Computed values

- RbMgInTe<sub>2</sub> in #67: PBEsol enthalpy of formation -0.57 eV per atom
- Co<sub>6</sub>BSn<sub>2</sub> in #189: PBEsol enthalpy of formation 0.03 eV per atom